Simulation summary

r2SCAN+rVV10 gives cubic perovskite PZO (started as Pmmm) a calculated band gap of 2.84 eV.

DFT (r2SCAN) predicts that lead cadmium zinc selenide (Pb2Cd3ZnSe6) (space group P4/mmm, No. 123) (at 0.5 GPa) has a V/N of 24.4 Å³/atom.

DFT-PBEsol predicts that ZrPbGeSiO8 (space group P2) has a formation energy of -2.08 eV atom⁻¹.

GW (G0W0@LDA) predicts that KTaO3 (space group Pm-3m) has a calculated band gap of 3.58 eV. In the lab, KTaO3 (Pm-3m) shows a band gap of 3.42 eV.

DFT-PBE gives ordered Ta0.5Nb0.5C (space group P4/mmm, No. 123) a DOS near E_F (about ±0.2 eV) of 0.341 states/eV per atom.

DFT-PBE predicts that lithium nickel arsenide (Li2Ni12As7) (space group P-6, No. 174) has an a-axis lattice constant of 9.352 angstrom and a c of 3.686 angstrom.

DFT-PBE predicts that chalcopyrite silver aluminium selenide (-3% biaxial strain in the (110) plane) (remark: without LO-TO splitting) has a highest optical phonon frequency at Γ of 359 cm⁻¹.

RPBE predicts that cesium gold manganese chloride (Cs2AuMnCl6) (space group P-3m1, No. 164) has a net magnetic moment μ of 0.39 μB per atom.

DFT-PBE predicts that ordered Zr0.5Ti0.5O2 (space group I-4m2, No. 119) (-3% uniaxial strain along [001]) has a conduction-band effective mass of 0.73 m_e.

MACE-MPA-0 (machine-learned potential) gives PtIrAgCu intermetallic (space group P3m1, No. 156) a polycrystalline shear modulus in the Voigt-Reuss-Hill approximation of 59.21 GPa, an E_VRH of 159.4 GPa, a second-order elastic constant C11 of 300.2 GPa, a second-order elastic constant C12 of 156.5 GPa, a second-order elastic constant C13 of 105.6 GPa and a second-order elastic constant C33 of 241.7 GPa.

PBE+D3 predicts that LuNaSSe (space group I41md, No. 109) (+1% uniaxial strain along [110]) has a hole effective mass (harmonic mean over directions) of 0.512 m_e, an E_strained − E_unstrained of 0.739 meV/atom and an axial stress under uniaxial loading (tensile positive) of 1.034 GPa.

PBE+D3(BJ) predicts that TiMo3Se4Te4 (space group P3m1) (-2% biaxial strain in the (0001) plane) has a V/N of 21.4 Å³/atom.